Calculated properties

formula	system	method	remark	result
amorphous SiO2 terminated with 2.1 OSiMe3 and 2.1 OH per nm²	C atom (in C5H9N2, which has no bond to the surface; bonded to H, C and N; one of 2 alike) of reacted 1,3-dimethylimidazol-2-ylidene (turned into C5H9N2 (with H from the slab, with no bond to the surface)), coverage 0.69 per nm²	PBEsol ΔSCF on r²SCAN+rVV10 geometries	not checked against measurements; one small patch, and a learned potential made the glass; the surface is metastable, as it has a lower form; other products may be lower	core-level C 1s binding-energy shift (relative to C bonded to H, C and N in gaseous IMe) 0.80 eV
bare, unpassivated (0001) surface of the α polymorph of Al2O3	C atom (bonded to 3 H and N; C-N 1.45 Å; one of 8 alike) of intact adsorbed Ta(NMe2)5, coverage 0.73 per nm²	HSE06 ΔSCF on r²SCAN+rVV10 geometries	not checked against measurements; partly dissociated, with a bond stretched by over 18%; at best metastable, as a reacted form is lower	carbon 1s core-level binding-energy shift relative to C bonded to 3 H and N in gaseous Ta[N(CH3)2]5 -0.01 eV
surface-fluorinated (-111)-oriented monoclinic HfO2 (fluorine areal density 18.3 nm⁻²)	C atom (bonded to O and 2 C) of intact adsorbed acetone, coverage 0.76 per nm²	PBEsol ΔSCF on r²SCAN+rVV10 geometries	not checked against measurements; the surface is metastable, as it has a lower form; a bond of the surface opens; less sure, as electrons probably drifted into a level that the hole pulls down	core-level C 1s binding-energy shift (relative to C bonded to O and 2 C in gaseous acetone) 1.20 eV
pristine Cu(110)	C atom (in C2H5Zn; bonded to 2 H, C and Zn) of the adsorbed product of the step ZnEt2 → ZnEt* + Et*, coverage 0.93 per nm²	RPBE ΔSCF on r²SCAN+rVV10 geometries	not checked against measurements; the product may have lower forms	core-level C 1s binding-energy shift (relative to C bonded to 2 H, C and Zn in gaseous ZnEt2, after adding the adsorbate-free surface's work function) -2.08 eV
bare (0001) face of beta-Si3N4	C atom (bonded to 3 H and C; 2.3 Å above the adsorbate-free surface's top heavy atom) of intact adsorbed SiH2(NEt2)2, coverage 0.67 per nm²	HSE06 ΔSCF on r²SCAN+rVV10 geometries	not checked against measurements; the surface is metastable, as it has a lower form; partly dissociated, with a bond stretched by over 18%; at best metastable, as a reacted form is lower	C 1s binding energy shift vs. C bonded to 3 H and C in gas-phase BDEAS -0.26 eV
Ru(0001) slab with an ordered (2×2) overlayer of O adatoms in threefold hcp positions (¼ monolayer)	C atom (in C9H15Pt; bonded to H, 2 C and Pt; one of 4 alike) of the adsorbed product of the step Pt(MeCp)Me3 → C9H15Pt* + H* (Pt(MeCp)Me3 dissociates at a C-H bond of the ring's methyl), coverage 0.99 per nm²	PBEsol ΔSCF on r²SCAN+rVV10 geometries	not checked against measurements; the product may have lower forms	core-level C 1s binding-energy shift (relative to C bonded to H, 2 C and Pt in gaseous Pt(MeCp)Me3, C-C 1.43 Å, C-Pt 2.33 Å, after adding the adsorbate-free surface's work function) -0.20 eV
4H-carborundum	F–Ti defect pair (F(i)–Ti(Si)), 4H polytype, charge +1, on the Si site with 4 C at 1.88 to 1.89 Å, atom: C with 1 F at 1.45 Å and 3 Si at 1.87 Å, 1.4 Å from the defect	PBEsol ΔSCF on r²SCAN geometries	such values missed their lab check	C 1s binding energy shift with respect to the corresponding site in the pristine bulk 2.46 eV; C 1s core-level binding energy shift relative to the average over C sites in the perfect crystal 2.48 eV